Simulation summary

* crystalline Cu3Ta on amorphous Al2O3: DFT (r2SCAN) (remark: a learned potential made the glass) separated-electrode WF 4.278 eV, unrelaxed W_sep 2.311 J/m²
* Rh3Hf on amorphous ZrO2: DFT (r2SCAN) (remark: a learned potential made the glass) separated-electrode WF 4.196 eV, unrelaxed W_sep 2.839 J/m²
* crystalline WZrC2 on amorphous Al2O3 with 2 O/nm² between them: DFT (r2SCAN) (remark: a learned potential made the glass) separated-electrode WF 4.990 eV, unrelaxed W_sep 2.784 J/m²
* crystalline W₃Rh on a HfO₂ substrate, interfacial oxygen 2 nm⁻²: DFT (r2SCAN) (remark: a learned potential made the glass) separated-electrode WF 5.090 eV, unrelaxed W_sep 2.767 J/m²